Calculated properties

Crystal & Space group & System & Functional & Remark & Result & observed \\
\hline
cubic SrTiO3 & Pm-3m & La substituting for Sr, 25% La & DFT-LDA & doubtful & net spin moment of the cell 0.003 μB; largest spin moment on one atom 0.000 μB & - \\
tetragonal ScMgKN$_{2}$ & P-4m2, no. 115 & neutral Mg-site vacancy, pure-element reservoirs, 40-atom supercell & r²SCAN & - & formation energy 4.75 eV & - \\
monoclinic TiBr$_{2}$Cl$_{2}$ & C2, no. 5 & - & DFT-LDA & - & volume 24.7 Å³/atom & - \\
triclinic ordered ZrBr$_{2.5}$Cl$_{1.5}$ & P1, no. 1 & - & TPSS & doubtful: it includes the strain energy of another functional's geometry & energy of mixing from ZrCl4 and ZrBr4 in the P2/c structure 0.072 meV/atom & - \\
(010) monoclinic aluminum selenide surface & Cc, no. 9 & 13.4 Å thick film & GGA-PBEsol & - & ionization energy 6.04 eV & - \\
tetragonal CaFCl & P4/nmm, no. 129 & neutral Cl-site vacancy, 24-atom simulation cell, +0.75% equibiaxial strain parallel to (001) & HSE06@PBE & - & theoretical widest gap near the Fermi level 5.059 eV; theoretical gap between filled and empty levels 1.071 eV; largest spin moment on one atom 0.022 μB & - \\
trigonal SnNbHfS$_{6}$ & P3m1, no. 156 & Ta-on-Hf substitution, 1 out of 4 & DFT-LDA & - & density of states within about 0.4 eV of the Fermi level 0.310 states/eV per atom & - \\
triclinic Ti$_{6}$CN$_{5}$ & P-1, no. 2 & neutral Ti-site vacancy (next to 2 C and 4 N), 24-atom supercell & GGA-PBEsol & - & density of states within about 0.4 eV of the Fermi level 0.317 states/eV per atom & - \\
(101) C16 FeZr$_{2}$ surface & - & 6.3 Å thick film & GGA-PBEsol & - & work function 3.86 eV & - \\
TiSi3O8 & Immm & - & GGA-PBE & doubtful: it includes the strain energy of another functional's geometry & energy of mixing from TiO2 and SiO2 in the P42/mnm structure 64.30 meV/atom & - \\
(001) scheelite hafnium germanate surface & - & 10.5 Å thick film & GGA-PBEsol & - & surface energy 1.18 J/m2 & - \\
tetragonal Sn$_{3}$MgO$_{4}$ & I4mm, no. 107 & atomically thin sheet, layer number N = 1 & PBE+D3(BJ) & - & mean electron effective mass 1.23 m_e & - \\
tetragonal ordered Hg$_{0.5}$Cd$_{0.5}$Te & I-42d, no. 122 & - & DFT-LDA & - & volume 33.5 Å³/atom & - \\
NiAs-type chromium monotelluride & P6$_{3}$/mmc, no. 194 & - & GGA-PBEsol & - & density of states within about 0.4 eV of the Fermi level 0.677 states/eV per atom; spin polarisation near the Fermi level 33.12 %; largest spin moment on one atom 3.263 μB & ordered moment 2.45 μB (NiAs type, for Cr) \\
(110) zinc-blende ZnO surface & - & 9.8 Å thick film & RPBE & doubtful: it includes the strain energy of another functional's geometry & surface energy 0.73 J/m2 & - \\
silver & - & film with its surfaces parallel to the (10-10) planes, thickness ≈ 10 Å & GGA-PBEsol & - & theoretical band gap 0.00 eV & - \\
Ga$_{6}$TeSe$_{5}$ & - & atomically thin sheet & GGA-PBEsol & - & lattice constant a 6.584 Å; height between the outermost atoms 4.980 Å & - \\
RuPt & P-6m2 & (11-20) surface, 5.5 Å film & vdW-DF-cx & - & theoretical band gap 0.00 eV & - \\
W2MoS3Se3 & Cm & - & optB86b-vdW & - & hole mass (harmonic mean over directions) 0.738 m_e & - \\
(11-20) rhombohedral ordered SnSe$_{0.5}$Te$_{0.5}$ surface & R-3m, no. 166 & 6.5 Å thick film & GGA-PBEsol & - & mean distance to the nearest neighbour 2.932 Å; distance between the film's outermost nuclei 4.312 Å; shortest distance between two atoms 2.868 Å & - \\
(11-20) rhombohedral InBP$_{2}$ surface & R3m, no. 160 & 7.3 Å thick film & GGA-PBE & doubtful: it includes the strain energy of another functional's geometry & surface energy 0.05 J/m2 & - \\
tetragonal ZrHfSi$_{2}$O$_{8}$ & I-4m2, no. 119 & B-on-Si substitution (site 2 of 2), 1 out of 8 & GGA-PBE & - & lattice constant a 6.637 Å; lattice constant c 5.965 Å; mean distance from the doped site to its 4 nearest neighbours 1.496 Å; change in volume per atom -1.212 % & - \\
hexagonal MoNbS$_{4}$ & P-6m2, no. 187 & - & DFT-LDA & - & density of states within about 0.4 eV of the Fermi level 0.364 states/eV per atom & - \\
monoclinic Sn$_{2}$HfS$_{5}$Se & Cm, no. 8 & atomically thin sheet, thickness of 2 layers & HSE06@PBE & - & theoretical band gap 1.31 eV & - \\
trigonal Al$_{6}$AsP$_{5}$ & P31m, no. 157 & - & GGA-PBE & - & formation energy -0.61 eV/atom & - \\
(11-20) trigonal ordered Mg$_{0.5}$Zn$_{0.5}$O surface & P3m1, no. 156 & 8.2 Å thick film & GGA-PBEsol & - & electron affinity 3.62 eV & - \\
tetradymite (Bi2Te2S) & R-3m & - & r2SCAN+D3(BJ) & - & mean electron effective mass 0.11 m_e & - \\
monoclinic ordered Sn$_{0.2}$Si$_{0.1}$Ge$_{0.7}$ & Cm, no. 8 & neutral Ge-site vacancy (site 7 of 7), pure-element reservoirs, 30-atom supercell & GGA-PBEsol & - & formation energy 2.47 eV & - \\
(11-20) rhombohedral Hg$_{2}$Cd$_{3}$S$_{3}$Se$_{2}$ surface & R3m, no. 160 & 6.4 Å thick film & GGA-PBE & - & surface energy 0.27 J/m2 & - \\
(10-10) 1T-lithium titanium disulfide surface & P-3m1, no. 164 & 14.7 Å thick film & GGA-PBEsol & - & mean distance to the nearest neighbour 2.423 Å; distance between the film's outermost nuclei 13.70 Å; shortest distance between two atoms 2.284 Å & - \\
YBr & P-3m1 & sheet, 3 layers & rVV10 & - & cleavage energy 0.30 J/m2 & - \\
tetragonal PbSi$_{3}$Ge$_{4}$ & P-4m2, no. 115 & neutral Si antisite on the Ge site (next to 2 Pb and 2 Si), 32-atom supercell & revPBE & - & density of states within about 0.4 eV of the Fermi level 0.082 states/eV per atom & - \\